Calculated properties

[r2SCAN meta-GGA] MnFe4Al3 (P4/mmm): σ_abs/V for a small spherical nanoparticle in water at λ = 400–700 nm = 14 μm²/μm³, σ_abs/V for a small spherical nanoparticle in water at λ = 700–1350 nm = 4.6 μm²/μm³
[r2SCAN meta-GGA] LaMg2Pd2 (I4/mmm): σ_abs/V for a small spherical nanoparticle in water at λ = 400–700 nm = 27 μm²/μm³, σ_abs/V for a small spherical nanoparticle in water at λ = 700–1350 nm = 4.4 μm²/μm³